Formula, Space group, Theory, Mixing energy relative to GeSiO4 and SnSiO4 in the C2 structure [meV/atom]
GeO8Si2Sn, "P1, triclinic", PBEsol+D3, -1.896